Computed values

With RPBE//rev-vdW-DF2, we obtain for Hf(NH)F3* → HfNF3* + H* on Hf/N-terminated HfN(100) (remark: this method puts whole depositions too far uphill) an energy change of the surface reaction, each species adsorbed on its own of 0.10 eV.

Calculations on the reaction Zn-O + HCl → Zn-Cl + H-O of one molecule with one Zn-O bond in amorphous Zn2SiO4 (at one 1.87 Å bond picked as typical, with the attacked Zn bonded to 4 O, and the leaving O to 1 Si and 2 Zn at angles of 111° and 127° to the bond) with r2SCAN+rVV10 (remark: this method missed its lab check on reaction energies; a learned potential made the glass; other bonds change too; the search is unsure in glasses with a metal; the molecule falls apart with no barrier; the attacked bond doesn't fully break; includes a lasting rearrangement of the glass) yield a Δ_rE relative to the infinitely separated molecule and glass, negative if exoergic of -0.07 eV.

With r2SCAN+rVV10//rev-vdW-DF2, we obtain for the elementary step AlClI2* → AlClI* + I* on D0₂₃-type ZrAl3(110) with Al termination (remark: this method puts whole depositions too far uphill) an energy change of the surface reaction, each species adsorbed on its own of -0.14 eV.

Calculations on the CHC(CH)O* fragmentation step giving CHCO* + CH* on a RuAl(110) slab with an Al/Ru mixed termination with optB88-vdW//rev-vdW-DF2 (remark: not checked against measurements) yield an energy change of the surface reaction, each species adsorbed on its own of -0.62 eV.

Calculations on the decomposition of adsorbed SiH2I2 to adsorbed SiHI2 and adsorbed H on silicon-terminated Mo3Si(110) with 8.9 preadsorbed silicon atoms per square nanometer (1.35 nm² cell) with RPBE//rev-vdW-DF2 (remark: not checked against measurements; an adsorbed state may be short-lived) yield an energy change of the surface reaction, each species adsorbed on its own of -0.54 eV.

With HSE06-D3(BJ)//r2SCAN+rVV10 with a ωB97M-V cluster correction, we obtain for the reaction O-InEt2* + NH3 → O-InEt(NH2)* + C2H6 (co-reactant's ligand exchange; following O-H* + InEt3 → O-InEt2* + C2H6; the grafted In is bonded to one O and one OH of the surface) on α-cristobalite SiO2(101) surface with 4.9 single silanol groups/nm² (1.63 nm² cell) (remark: not checked against measurements) an E(separated products) − E(separated reactants) of -0.55 eV, a pre-desorption reaction energy E_rxn (vs. separated reactants) of -0.80 eV and a desorption energy of the gaseous byproduct of 0.25 eV.

With HSE06-D3(BJ)//r2SCAN+rVV10, we obtain for the reaction C2H5* → H* + C2H4(g) (β-hydride elimination; the group's β H atom goes to a surface As atom that is three or more bonds from its site) at two bonded surface atoms (In-C2H5 and bare As) on otherwise clean (110)-oriented InAs surface (1.57 nm² cell) (remark: not checked against measurements; its electronic state is in doubt; the initial surface has a lower form) an energy change of reaction, final state = separated products of 0.80 eV and a reaction energy ΔE before by-product desorption, products adsorbed of 0.22 eV.

With rev-vdW-DF2, we obtain for the reaction CH2N(CH)CH2CH2N* → CHN(CH)CH2CH2N* + H* on Co/Si-terminated CoSi2(110) (remark: not checked against measurements) an energy change of the surface reaction, each species adsorbed on its own of 0.00 eV.

With r2SCAN+rVV10//rev-vdW-DF2, we obtain for *HCOOH → *COOH + *H on Mo(110) predosed with oxygen to 6.2 atoms nm⁻² (1.12 nm² cell) (remark: not checked against measurements) an energy change of the surface reaction, each species adsorbed on its own of -0.47 eV.

Calculations on the reaction Al(N(CH3)2)2(iPr-amd)* → Al(N(CH3)2)(iPr-amd)* + N(CH3)2* on Al/Cu-terminated θ-CuAl2(101) (iPr-amd: N,N'-diisopropylacetamidinate) with rev-vdW-DF2 (remark: this method puts whole depositions too far uphill) yield an energy change of the surface reaction, each species adsorbed on its own of -0.65 eV.

With PBE0-D3(BJ) on r2SCAN+rVV10 geometries, we obtain for the reaction Ta-N + HCl → Ta-Cl + H-N of one molecule with one Ta-N bond in glassy Ta3N5 (at one 1.94 Å bond picked for a low product, with the attacked Ta bonded to 5 N, and the leaving N to 3 Ta at angles of 100° and 102° to the bond) (remark: the same calculation in r2SCAN+rVV10 missed its lab check on reaction energies; a learned potential made the glass; other bonds change too; the search is unsure in glasses with a metal; the molecule falls apart with no barrier; the attacked bond doesn't fully break) a Δ_rE relative to the infinitely separated molecule and glass, negative if exoergic of -1.27 eV.

With r2SCAN+rVV10, we obtain for the reaction W-O + H2S → W-SH + H-O of one molecule with one W-O bond in glassy WO3 (at one 1.7 Å bond picked for a low transition state, with the attacked W bonded to 4 O, and the leaving O to 1 W) (remark: this method missed its lab check on reaction energies; a learned potential made the glass; other bonds change too; its cells are open ones, with large voids; the search is unsure in glasses with a metal; the attacked bond doesn't fully break) a Δ_rE relative to the infinitely separated molecule and glass, negative if exoergic of -1.06 eV.

With RPBE//rev-vdW-DF2, we obtain for the Langmuir–Hinshelwood step Al(CH3CH(CH2)CH3)3* + NiCl2* → Al(CH3CH(CH2)CH3)3Cl* + NiCl* on the Al-terminated Ni2Al3(10-11) slab (remark: this method puts whole depositions too far uphill) an energy change of the surface reaction, each species adsorbed on its own of -0.35 eV.

Calculations on the reaction CH3* → CH2* + H* (decomposition of an adsorbed fragment; the group's H moves to a surface C atom that is bonded to its site) at two bonded surface atoms (C-CH3 and bare C) on otherwise H-covered diamond(110) (1.07 nm² cell) with HSE06-D3(BJ)//r2SCAN+rVV10 with a ωB97M-V cluster correction (remark: not checked against measurements) yield an energy change of the reaction of -0.07 eV.

With rev-vdW-DF2 on r2SCAN+rVV10 geometries, we obtain for the reaction La-O + CH3OH → La-OCH3 + H-O of one molecule with one La-O bond in amorphous La2Si2O7 (lowest found in a search over such bonds) (remark: the same calculation in r2SCAN+rVV10 missed its lab check on reaction energies; a learned potential made the glass; the search is unsure in glasses with a metal; the attacked bond doesn't fully break) a Δ_rE relative to the infinitely separated molecule and glass, negative if exoergic of -0.92 eV.

Calculations on the etch step Br2(g) → 2 Br (each on 1 Ga) (Br2 breaking its Br-Br bond) on clean GaSb(110) surface (1.58 nm² cell) with rev-vdW-DF2//r2SCAN+rVV10 (remark: not checked against measurements) yield an E_rxn (product minus isolated reactants) of -2.72 eV.

With rev-vdW-DF2 on r2SCAN+rVV10 geometries, we obtain for the reaction Hf-O + H2 → Hf-H + H-O of one molecule with one Hf-O bond in glassy HfAl2O5 (at one 2.07 Å bond picked for a low product, with the attacked Hf bonded to 7 O, and the leaving O to 2 Al and 1 Hf at angles of 103° and 104° to the bond) (remark: the same calculation in r2SCAN+rVV10 missed its lab check on reaction energies; a learned potential made the glass; other bonds change too; the search is unsure in glasses with a metal; the attacked bond doesn't fully break) a Δ_rE relative to the infinitely separated molecule and glass, negative if exoergic of 0.74 eV.

With optB88-vdW//rev-vdW-DF2, we obtain for the reaction H2O* → OH* + H* on Rh(211) precovered with 1.7 hfac per nm² (1.78 nm² cell, hfac: hexafluoroacetylacetonate) (remark: not checked against measurements; the layer rearranges into a lower form than its reference; the layer has a lower arrangement that the search missed; the search may have missed a lower arrangement of the layer) an energy change of the surface reaction, each species adsorbed on its own of -0.06 eV.

With optB88-vdW//rev-vdW-DF2, we obtain for the reaction SiH4* → SiH3* + H* on Si-terminated MnP-type RhSi(011) (axes b < a < c) precovered with 12.6 Si per nm² (1.58 nm² cell) (remark: not checked against measurements; the search may have missed a lower arrangement of the layer) an energy change of the surface reaction, each species adsorbed on its own of -0.71 eV.

With r2SCAN+rVV10//rev-vdW-DF2, we obtain for the reaction Ni(CH2CHCH2)(Cp)* + O* → Ni(CH2CHCH2)* + cyclo[CH(O)CHCHCHCH]* on Ni(111) (remark: this method puts whole depositions too far uphill) an energy change of the surface reaction, each species adsorbed on its own of -0.42 eV.

Calculations on the etch step *HfF4 + *O + HF(g) + HF(g) → *HfF4-F + *O-H + HF(g) (HF splitting its H-F bond over HfF4 and O, with a second HF as the proton's relay) on fluorinated monoclinic HfO2(-111), with 18.3 F per nm² (at a site where one Hf atom starts bonded to O at 1.96, O at 1.98, O at 2.22, F at 2.01, F at 2.05, F at 2.14, F at 2.34 Å, 1.31 nm² cell) with rev-vdW-DF2//r2SCAN+rVV10 (remark: not checked against measurements; an adsorbed atom ends beneath the surface; other bonds change too; the surface is metastable, as it has a lower form) yield an energy of reaction at the most favorable site found, from isolated reactants to desorbed products of -0.17 eV.

Calculations on the reaction Ge-S + H2S → Ge-SH + H-S of one molecule with one Ge-S bond in glassy GeS2 (mean over 3 typical bonds) with r2SCAN+rVV10 (remark: this method missed its lab check on reaction energies; a learned potential made the glass) yield a Δ_rE relative to the infinitely separated molecule and glass, negative if exoergic of 0.33 eV.

Calculations on the reaction Si-H + HBr → Si-Br + H2 of one molecule with one Si-H bond in amorphous SiC:H with a hydrogen content of 42 at.% (simulation cell Si40C44H60) (at one 1.5 Å bond picked for a low transition state, with the attacked Si bonded to 1 H and 3 C, and the leaving H to 1 Si) with r2SCAN+rVV10 (remark: this method missed its lab check on reaction energies; the glass is a bond-switching model) yield a ΔE_rxn (vs. free molecule + empty glass, by-product removed to the gas phase, negative = favourable) of -0.61 eV.

With rev-vdW-DF2 on r2SCAN+rVV10 geometries, we obtain for the reaction Si-N + H2 → Si-H + H-N of one molecule with one Si-N bond in hydrogenated a-SiCN containing 21 atom % H (Si46N32C26H28 supercell) (at one 1.84 Å bond picked for a low product, with the attacked Si bonded to 1 N and 3 C, and the leaving N to 3 Si at angles of 84° and 132° to the bond) (remark: the same calculation in r2SCAN+rVV10 missed its lab check on reaction energies; the glass is a bond-switching model; this glass's gap and easiest reactions may be those of defects) a Δ_rE relative to the infinitely separated molecule and glass, negative if exoergic of -0.73 eV.

Calculations on the ligand transfer F* + AlCl(CH3)2 → CH3* + AlFCl(CH3), which hands CH3 to the added Zn atom (originally bonded to 5 F) on ZnF2(110) with one added ZnF2 unit (1.65 nm² cell) with RPBE//r2SCAN+rVV10 (remark: not checked against measurements; a surface atom is also pulled from its site) yield an energy of the separated products relative to the most strongly bound state found of 1.22 eV.

With ωB97M-V//r2SCAN+rVV10, we obtain for the reaction Cl* + H* → HCl(g) (recombinative desorption) at two bonded surface atoms (In-Cl and P-H) on otherwise clean InP(111)A-(2×2) (1.80 nm² cell) (remark: not checked against measurements) an energy change of reaction, final state = separated products of 1.47 eV, a reaction energy ΔE before by-product desorption, products adsorbed of 1.13 eV and a desorption energy E_des (gaseous product) of 0.34 eV.

With RPBE//rev-vdW-DF2, we obtain for the reaction TaCl* → Ta* + Cl* on Al-terminated Al3Ta(110) precovered with 17.2 Al per nm² (1.4 nm² cell) (remark: this method puts whole depositions too far uphill; the surface itself rearranges; an adsorbed state may be short-lived) an energy change of the surface reaction, each species adsorbed on its own of 1.44 eV.

With rev-vdW-DF2, we obtain for the reaction CH2NH* → CHNH* + H* on Al-terminated NiAl(100) (remark: not checked against measurements) an energy change of the surface reaction, each species adsorbed on its own of -0.24 eV.

Calculations on the reaction Ge-Ge + CH3OH → Ge-OCH3 + H-Ge of one molecule with one Ge-Ge bond in amorphous GeSe (at one 2.6 Å bond picked as typical, with the attacked Ge bonded to 3 Se and 1 Ge, and the leaving Ge to 2 Se and 1 Ge at angles of 94° and 103° to the bond) with r2SCAN+rVV10 (remark: this method missed its lab check on reaction energies; a learned potential made the glass; the attacked bond doesn't fully break) yield a Δ_rE relative to the infinitely separated molecule and glass, negative if exoergic of 0.76 eV.

With r2SCAN+rVV10//rev-vdW-DF2, we obtain for the reaction Ta(CH3)* → Ta(CH2)* + H* on N-terminated ε-TaN(10-11) (remark: this method puts whole depositions too far uphill) an energy change of the surface reaction, each species adsorbed on its own of -0.57 eV.

With rev-vdW-DF2//r2SCAN+rVV10, we obtain for the etch step (*N)SiF3 + CF4(g) → *N(CF3) + SiF4(g) (CF4 breaking the last Si-N back bond; once the site has reacted with 2 HF) on amorphous Si3N4 with 4.3 F and 4.3 NH per nm² (at the Si that starts bonded to F at 1.57, F at 1.58, F at 1.58 and N at 1.67 Å, whose 1.67 Å bond breaks, 1.16 nm² cell) (remark: not checked against measurements; its edge-sharing tetrahedra may be unusually reactive; one patch of a glass that a learned potential made; one site of one small amorphous model; the surface is metastable, as it has a lower form) an E(separated products) − E(separated reactants) of -0.61 eV, an energy change on forming the adsorbed products from the separated reactants of -0.87 eV and a desorption energy E_des of the volatile product of 0.26 eV.

With HSE06-D3(BJ)//r2SCAN+rVV10, we obtain for the reaction C2H5* + H* → C2H6(g) (recombinative desorption) at two top atoms that face each other across a trough (Ga-C2H5 and P-H) on (110)-oriented GaP surface, otherwise free of adsorbates (1.25 nm² cell) (remark: not checked against measurements) an energy of reaction including desorption of the gaseous product of -0.20 eV, a ΔE_r to the adsorbed state, before desorption of -0.52 eV and a desorption energy of the gaseous byproduct of 0.32 eV.